Calculated properties

Calculations on In3GaSe4 in I-42m with PW91 yield a volume of 28.4 Å³/atom. With PBE, we obtain for the Rh (110) surface in Fm-3m (d<sub>slab</sub> = 8.0 Å) (remark: doubtful: it includes the strain energy of another functional's geometry) a surface energy of 2.53 J/m2.